DFT results

## Pd3Ni3GeSi2 in P-6
LDA results
electronic density of states near the Fermi level (within about 0.2 eV): 0.250 states/eV per atom

## alpha-Ti
LDA results
electronic density of states near the Fermi level (within about 0.2 eV): 1.074 states/eV per atom
average v_F: 2.729 10⁵ m/s

## Mo2NbN3 in P-6, at the lattice parameters of Ta2NbN3
GGA-PBEsol results
electronic density of states near the Fermi level (within about 0.2 eV): 0.832 states/eV per atom

## LiAg2Al in Fm-3m
PBE+D3(BJ) results
electronic density of states near the Fermi level (within about 0.2 eV): 0.264 states/eV per atom
average v_F: 12.38 10⁵ m/s
Voigt–Reuss–Hill shear modulus: 40.70 GPa
E_VRH: 105.7 GPa
elastic stiffness c11: 114.0 GPa
elastic stiffness c12: 74.42 GPa

## TiNi2Zn in Fm-3m
r²SCAN results
electronic density of states near the Fermi level (within about 0.2 eV): 0.704 states/eV per atom
average v_F: 3.788 10⁵ m/s

## MgSn2CdS4 in Cmmm, external pressure of 6 GPa
PW91 results
electronic density of states near the Fermi level (within about 0.2 eV): 0.157 states/eV per atom

## TaSbSe5 in Pm, external pressure of 12 GPa
LDA results
electronic density of states near the Fermi level (within about 0.2 eV): 0.426 states/eV per atom

## Pt2GeSi in Pmn21
TPSS results
electronic density of states near the Fermi level (within about 0.2 eV): 0.236 states/eV per atom

## Fe2Co3Ni3 in P-4m2, -2% isotropic strain within the (001) plane
GGA-PBE results
electronic density of states near the Fermi level (within about 0.2 eV): 0.822 states/eV per atom
near-E_F spin polarization: -58.88 %
maximum spin magnetic moment on a single atom: 2.738 μB
strain energy per atom: 7.623 meV atom⁻¹
direction-averaged in-plane stress σ_ip (positive for tension): -5.439 GPa

## In2GaSe2S2 in P3m1, at 8 GPa
LDA results
electronic density of states near the Fermi level (within about 0.2 eV): 0.455 states/eV per atom

## CuAl2 in I4/mmm, +1.2% isotropic strain within the (001) plane
rev-vdW-DF2 results
electronic density of states near the Fermi level (within about 0.2 eV): 0.357 states/eV per atom
average v_F: 11.29 10⁵ m/s

## TiTaNbC3 in I4mm
RPBE results
electronic density of states near the Fermi level (within about 0.2 eV): 0.343 states/eV per atom

## Ba2FeVO6 in Pmm2, -4.5% isotropic strain within the (100) plane
r²SCAN results
electronic density of states near the Fermi level (within about 0.2 eV): 0.194 states/eV per atom
near-E_F spin polarization: -17.84 %
maximum spin magnetic moment on a single atom: 3.403 μB

## NiFePBr, sheet, -1.6% uniaxial strain in its plane, at right angles to a shortest lattice vector
r²SCAN results
electronic density of states near the Fermi level (within about 0.2 eV): 0.510 states/eV per atom
strain energy per atom: 1.690 meV atom⁻¹
2D uniaxial stress σ (positive in tension): -1.090 N/m

## Si4C in Cm
GGA-PBEsol results
remark: doubtful: it relaxed to a cell whose proportions differ from the given one's by over 8%
electronic density of states near the Fermi level (within about 0.2 eV): 0.146 states/eV per atom

## rock salt NiO, +1.6% (110) biaxial strain, out-of-plane dimension fixed
LDA results
remark: not the ground state
electronic density of states near the Fermi level (within about 0.2 eV): 1.034 states/eV per atom
average v_F: 3.889 10⁵ m/s
maximum spin magnetic moment on a single atom: 0.000 μB
lab value: unstrained NiO (Fm-3m): ordered moment 2 μB (for Ni, bulk)

## Ga4SeTe5 in R-3m
LDA results
electronic density of states near the Fermi level (within about 0.2 eV): 0.424 states/eV per atom

## AsAlNSb in P3m1
GGA-PBE results
remark: doubtful
electronic density of states near the Fermi level (within about 0.2 eV): 0.099 states/eV per atom

## V6GaSi in Pm-3, -4.5% isotropic strain within the (001) plane
GGA-PBEsol results
electronic density of states near the Fermi level (within about 0.2 eV): 1.141 states/eV per atom
strain energy per atom: 53.63 meV atom⁻¹
direction-averaged in-plane stress σ_ip (positive for tension): -17.46 GPa

## Ti2Mo3Ni in P3m1
GGA-PBEsol results
electronic density of states near the Fermi level (within about 0.2 eV): 1.164 states/eV per atom

## Ru3Ir in Imm2, +1.6% (100) biaxial strain, out-of-plane dimension fixed
GGA-PBEsol results
electronic density of states near the Fermi level (within about 0.2 eV): 0.835 states/eV per atom
average v_F: 5.780 10⁵ m/s
strain energy per atom: 18.00 meV atom⁻¹
direction-averaged in-plane stress σ_ip (positive for tension): 12.92 GPa

## In2PbP2 in Cmcm, -1.6% uniaxial strain parallel to [100]
GGA-PBEsol results
remark: doubtful: the k-mesh, or the interpolation on it, may be too coarse
electronic density of states near the Fermi level (within about 0.2 eV): 0.281 states/eV per atom

## YCd3 in Fm-3m, external pressure of 3 GPa
r²SCAN results
electronic density of states near the Fermi level (within about 0.2 eV): 0.291 states/eV per atom
average v_F: 9.180 10⁵ m/s

## FeCoPt2 in Pmmm
GGA-PBEsol results
electronic density of states near the Fermi level (within about 0.2 eV): 1.023 states/eV per atom
average v_F: 3.052 10⁵ m/s
near-E_F spin polarization: -59.58 %
maximum spin magnetic moment on a single atom: 2.908 μB
direction-averaged ω_p: 6.234 eV
(ρλ)_avg over directions: 7.129 10⁻¹⁶ Ω m²